According to r²SCAN on HSE06 geometries, a F substitutional on C neighboring the C vacancy (F_C–V_C) in 4H-SiC [P6_3mc] (4H host, spin-1/2 pair with charge 0 on two quasi-cubic carbon sites, roughly C1 symmetry) has a net spin on all the C atoms of 0.19 electrons, a net spin on all the F atoms of 0.10 electrons and a net spin on all the Si atoms of 0.71 electrons.